Simulation summary

ωB97M-V/C-PCM//B3LYP-D4 predicts that aqueous-phase Si–N bond cleavage by H2O, assisted by H3PO4, at the Si(NH2)2-NH linkage of the ring Si(NH2)2NH(SiH2NH) (cluster model of silicon nitride) (associative attack at 1 molar etchant, with 3 more water molecules included explicitly) (remark: this method missed its lab check; the change with temperature is unreliable; probably overstates the barrier, as another protonated group would leave first; another path, with a much lower barrier, may be taken instead; ωB97M-V's Si-N barriers are far below those from measured etch rates) has a log10 of the Eyring rate per bond in s⁻¹ (80 °C, 1 mol/L of etchant) of -1.8 and a log10 of the Eyring rate per bond in s⁻¹ (160 °C, 1 mol/L of etchant) of 1.0.

CCSD(T)//ωB97X-D3(BJ) predicts that gaseous PH2(NEtMe) (name: (ethylmethylamino)phosphine) (remark: not checked against measurements) has a vertical ionization energy of 8.61 eV and an adiabatic ionization energy of 7.79 eV.

PBE0-D3(BJ)//ωB97X-D3(BJ) gives the gas-phase dissociative ionization e⁻ + TeF5 → TeF4⁺ + F + 2 e⁻ (remark: not checked against measurements) a thermochemical threshold energy at 0 K of 13.76 eV.

HSE06 predicts that the scandium-vacancy pair (Sc_Ga–V_N) in wurtzite GaN (space group P63mc) (overall spin moment 1 μB when the defect charge is 0, 2 μB when it is -1) (remark: the spin is unsure; such energies were too low in their lab check) has a vertical photoionization energy (electron release from charge -1) of 0.73 eV and a vertical emission energy if radiative (hole capture at charge -1) of 2.48 eV.

r²SCAN+rVV10 gives the etch step (*O)3SnF + HF(g) → (*O)2SnF2···*OH (HF adding across the Sn-O back bond; Sn in place of the reacting Si atom) on α-cristobalite SiO2(101) with 4.9 single silanols per nm² (1.63 nm² cell) (remark: charges from the smooth valence density) a total Bader charge of the atoms that came from the gas (at the transition state) of -0.03 e and a total Bader charge of the atoms that came from the gas (with the products adsorbed) of 0.00 e.

r2SCAN gives decohesion between adjacent (001) planes in WSi2 (space group I4/mmm) (C11b structure, cleaved between layers 1.32 Å apart, both surfaces Si-terminated) a rigid separation energy (at a rigid opening of 0.15 Å) of 0.176 J/m², a rigid separation energy (at a rigid opening of 0.3 Å) of 0.587 J/m², a rigid separation energy (at a rigid opening of 0.45 Å) of 1.112 J/m², a rigid separation energy (at a rigid opening of 0.6 Å) of 1.676 J/m², a rigid separation energy (at a rigid opening of 0.8 Å) of 2.415 J/m² and a rigid separation energy (at a rigid opening of 1.05 Å) of 3.251 J/m².

HSE06 on r²SCAN geometries predicts that an O atom (bonded to 1 In and 2 Ga; 2.86 Å from the defect) at interstitial H (charge -1; as a hydroxyl; nearest metals Ga at 2.4 Å, Ga at 2.5 Å, In at 2.6 Å, Ga at 2.7 Å and In at 2.9 Å) in amorphous In-Ga-Zn-O (In:Ga:Zn = 1:4:1) (remark: such values missed their lab check; a learned potential made the glass; metals trap two of the electrons, and in HSE06 such forms are almost never as stable as charge +1; includes a lasting rearrangement of the glass) has a quadrupole coupling C_Q of ¹⁷O of 4.48 MHz.

optB88-vdW//r²SCAN+rVV10 predicts that the reaction MoO2Cl2 → MoO2Cl2(Cl)* (in which the surface's Si-Cl bond parts, with what it took from the surface in brackets) on Si(100)-(2×1), with one Cl on each dimer atom (1.18 nm² cell) (remark: not checked against measurements) has a reaction energy (from the separated reactants to the adsorbed products) of -0.54 eV.

PBEsol ΔSCF on r²SCAN geometries predicts that the fluorine-hydrogen pair (F_O–H_i) in baddeleyite-type HfO2 (charge 0, on the O site with 3 Hf at 2.04 to 2.14 Å, atom: Hf with 1 H at 2.00 Å, 6 O at 2.08 to 2.24 Å and 1 F at 2.19 Å, 2.0 Å from the defect) (remark: such values missed their lab check, which had only other elements; the frozen core may make Hf's shifts 10 to 20% too large) has a core-level Hf 4f binding-energy shift (relative to the perfect crystal) of 0.00 eV.

transition-state theory on ωB97M-V//r²SCAN+rVV10 with a CCSD(T) cluster correction gives the reaction Si2H6(g) + H* → SiH3* + SiH4(g) (exchange with a surface group; the two bonds swap partners) at a surface Ge atom next to Ge on (2×1) phase of H-covered Si(001) (surface cell area 2.36 nm²) (remark: not checked against measurements) a log10 of the rate of crossing the barrier in s⁻¹ (from the gas at 1 Torr, per free site, 400 °C) of -13.1, a log10 of the rate of crossing the barrier in s⁻¹ (from the gas at 1 Torr, per free site, 600 °C) of -9.4, a log10 of the rate of crossing the barrier in s⁻¹ (from the gas at 1 Torr, per free site, 800 °C) of -7.0, a log10 of the rate of crossing the barrier in s⁻¹ (from the gas at 1 Torr, per free site, 1000 °C) of -5.3, a log10 of the rate constant of crossing the barrier in s⁻¹ (from the adsorbed state, 400 °C) of -5.7 and a log10 of the rate constant of crossing the barrier in s⁻¹ (from the adsorbed state, 600 °C) of -1.3.

binary-encounter-Bethe (BEB) theory on Hartree-Fock orbitals with an ωB97M-V threshold gives gaseous V(O)Me3 (name: trimethyloxovanadium) (remark: not checked against measurements; Hartree-Fock's electronic state may differ from DFT's) a total electron-impact ionization cross section at 12 eV of 0.543 Å², a total electron-impact ionization cross section at 15 eV of 1.61 Å², a total electron-impact ionization cross section at 20 eV of 4.72 Å², a total electron-impact ionization cross section at 30 eV of 9.15 Å², a total electron-impact ionization cross section at 50 eV of 12.9 Å² and a total electron-impact ionization cross section at 70 eV of 13.9 Å².

rev-vdW-DF2 gives the band of the Mo-O stretch of O bonded to two Al and Mo (mixed with the skeletal bend at Al bonded to six O; one mode per cell) at the reacting site after the step O-H* + MoOCl4 → O-MoOCl3* + HCl on hydroxyl-terminated α-Al2O3(0001) (15.3 μ-OH/nm²) (1.4 nm² supercell) (remark: not checked against measurements; the product may have lower forms; less sure, as it couples to atoms that were held) an infrared intensity (per cell, field normal to the surface) of 100 km/mol.

RPBE//rev-vdW-DF2 gives the reaction SiH3SiH2* → SiH3* + SiH2* on Ru(0001) (remark: an adsorbate has partly split) an activation barrier from the adsorbed reactant of 0.32 eV.

PBE0-D3(BJ) predicts that the gas-phase reaction Ca(allyl)2 → Ca(allyl) + allyl has a shortest Ca-C distance to the leaving ligand in the reactant of 2.535 Å, a longest Ca-C distance to the leaving ligand in the reactant of 2.559 Å, a total Wiberg-Mayer bond order to the leaving ligand of 0.40, a Bader charge on the leaving ligand in the reactant of -0.75 e and an electronic dissociation energy to unrelaxed fragments of 269 kJ/mol.

ωB97M-V//ωB97X-D3(BJ) predicts that gaseous Ga(SH)3 (name: tris(sulfanyl)gallium) has a change in the cation's energy on relaxing from the neutral's geometry of -0.51 eV.

r²SCAN+rVV10//rev-vdW-DF2 gives the NO overlayer on ScSi(010) (mixed Sc/Si termination, c < a < b) (1.16 nm² surface supercell) (remark: not checked against measurements; the surface itself rearranges; the program warned about an electronic state) a mean adsorption energy per adsorbate (negative if bound) (3.4 per nm²) of -3.48 eV.

HISS predicts that interstitial H in amorphous InGaZnO4 (168-atom sample no. 4, Fermi level at the conduction band minimum, against ½H2) (remark: a learned potential made the glass; not checked against measurements; includes a lasting rearrangement of the glass) has a formation energy at the most stable site (charge -1, as a hydroxyl beside two trapped electrons) of -0.03 eV.

harmonic transition-state theory on optB88-vdW//rev-vdW-DF2 predicts that isomerization of the cyclic adsorbate cyclo[CCCCHCHCH]* to ring-opened CCHCHCHCC* on Mo(321) (remark: the same calculation in rev-vdW-DF2 missed its lab check on barriers; the barrier may be too low, as DFT didn't follow the whole path) has a log10 of the forward rate constant in s⁻¹ (200 °C) of 7.6, a log10 of the forward rate constant in s⁻¹ (300 °C) of 8.5, a log10 of the forward rate constant in s⁻¹ (400 °C) of 9.2 and a log10 of the backward rate constant in s⁻¹ (300 °C) of 0.4.

r²SCAN+rVV10//rev-vdW-DF2 predicts that CH2CO adsorbed on Si-terminated MnP-type RhSi(011) (axes b < a < c) (remark: the same calculation in rev-vdW-DF2 missed its lab check) has an adsorption energy (negative if bound) of -1.94 eV and a formation energy (against CH4(g), H2O(g) and H2(g)) of 2.35 eV.

harmonic transition-state theory on rev-vdW-DF2 gives the reaction Si3H8* + Br* → SiH3SiH2SiH2* + HBr* on Si-terminated Mo3Si(110) (remark: this method missed its lab check on barriers) a log10 of the forward rate constant in s⁻¹ (200 °C, per site at unit coverages) of 2.0, a log10 of the forward rate constant in s⁻¹ (300 °C, per site at unit coverages) of 3.7 and a log10 of the forward rate constant in s⁻¹ (400 °C, per site at unit coverages) of 5.0.

HSE06 predicts that fluorine at an interstitial site in zinc blende BAs (lowest-energy structure on the migration pathway) (remark: a rival form or path lies close; not checked against measurements) has an isotropic principal value of the elastic dipole (positive if it expands the crystal) (charge -1, Fermi level at the valence band top) of 9.4 eV.

r2SCAN predicts that H interstitial in amorphous In-Ga-Zn-O (In:Ga:Zn = 4:1:1) (two H–In bonds (1.85 Å, 2.09 Å), first O neighbour of H at 2.69 Å, defect in the -1 charge state) (remark: a learned potential made the glass; this method's wavenumbers just missed their lab check) has a highest harmonic wavenumber of H of 1395 cm-1 and a Bader charge of H of -0.46 e.

ωB97M(2)//PBE0-D3(BJ) predicts that the gas-phase reaction Fe(CO)4(NCMe) → Fe(CO)3(NCMe) + CO (NCMe: acetonitrile) (remark: this method missed its lab check; far from the other functionals; a ground state's spin is unsure) has a bond dissociation enthalpy at 298 K of 208.3 kJ/mol.

HSE06 predicts that NbS (space group P-6m2) (remark: not checked against measurements) has a Fermi surface area summed over both spins of 37.7 Å⁻², a mean Fermi velocity of 7.11 ×10⁵ m/s and a density of states at the Fermi level of 0.560 states/(eV atom).

DD-PBE0 gives amorphous In-Ga oxide (In:Ga = 3:1) (remark: a learned potential made the glass; larger cells give narrower gaps) a calculated gap with tail states of 3.01 eV.

r²SCAN+rVV10//rev-vdW-DF2 gives the elementary step Si2H6* → SiH3SiH2* + H* on Cl-covered Rh(111) with 6.0 preadsorbed Cl atoms per nm² (1.01 nm² surface supercell) (remark: the same calculation in rev-vdW-DF2 missed its lab check on clean surfaces' barriers; the saddle has no imaginary mode on a rigid slab; the saddle is mainly another motion than the bond's breaking; the slab's lower magnetic state isn't used) an energy of the transition state relative to the gas-phase reactant of -0.36 eV.

RPBE//r²SCAN+rVV10 gives a full inhibitor layer of 1-hexyne (bound by BuCCH → C6H9* + ½ H2) on bare Cu(111) surface (surface cell area 1.48 nm², 6.1 molecules nm⁻²) (remark: r2SCAN+rVV10 missed its lab check on layers' densities and losses) a mean reaction energy per molecule of 0.36 eV and a reaction energy of putting back the most weakly held molecule of 0.52 eV.

transition-state theory on HSE06-D3(BJ)//r²SCAN+rVV10 predicts that the reaction Hacac → acac* + H* (by O-H scission; Hacac = acetylacetone (enol)) on a-Ta2O5 with a surface OH coverage of 4.7 per nm² (at a gas pressure of 10 Pa, in a 1.27 nm² simulation cell) (remark: r2SCAN+rVV10 missed its lab check on sticking probabilities; one patch of a glass that a learned potential made; the product can fall back, so it assumes a further step that takes 1 s; the product is barely a minimum; the slab has a lower form; with estimated vibrations) has a log10 of the net rate per site in s⁻¹, ignoring competing reactions (150 °C) of -4.1, a log10 of the net rate per site in s⁻¹, ignoring competing reactions (250 °C) of -4.9, a log10 of the net rate per site in s⁻¹, ignoring competing reactions (350 °C) of -6.6 and a log10 of the net rate per site in s⁻¹, ignoring competing reactions (450 °C) of -7.7.

collision-limit rate theory on PBE0-D3(BJ)//ωB97X-D3(BJ) predicts that the gas-phase reaction Al(CH3CH(CH3)O)(CH3)2 + Si(OH)(OSiH3)3 → Al(CH3)2(OH) + Si(OSiH3)3(OCH(CH3)2) (second reactant: a molecular model of a lone silanol; surface modeled: silica) (remark: not checked against measurements; no saddle was found, and the real rate may be far lower) has a log10 of an upper bound on the rate constant in cm³ molecule⁻¹ s⁻¹ (100 °C, high-pressure limit) of -9.9, a log10 of an upper bound on the rate constant in cm³ molecule⁻¹ s⁻¹ (200 °C, high-pressure limit) of -10.0, a log10 of an upper bound on the rate constant in cm³ molecule⁻¹ s⁻¹ (300 °C, high-pressure limit) of -10.1 and a log10 of an upper bound on the rate constant in cm³ molecule⁻¹ s⁻¹ (400 °C, high-pressure limit) of -10.1.

HSE06 on r²SCAN geometries gives an O atom (bonded to 2 Ga and 1 Zn at 1.82 to 1.99 Å) in amorphous In-Ga-Zn oxide (In:Ga:Zn = 1:2:1) (defect-free, quenched sample 4) (remark: such values missed their lab check; a learned potential made the glass) a quadrupole coupling C_Q of ¹⁷O of 4.85 MHz.

r²SCAN+rVV10 predicts that Al on free-standing 1L h-BN with a V_B whose 3 under-coordinated rim atoms are replaced by O (as adsorbed) (remark: this method missed its lab check) has a distance from the sheet's mid-plane of 1.75 Å.

HSE06-D3(BJ)//r²SCAN+rVV10 gives the reaction GaH(g) → GaH* (adsorption of a growth species) on bare AlN(11-20) (1.07 nm² surface cell) (remark: not checked against measurements) an adsorption energy (negative if bound) of -2.76 eV.